RbK3Ga4H4 (Pm, No. 6) by r²SCAN => volume 22.3 Å³/atom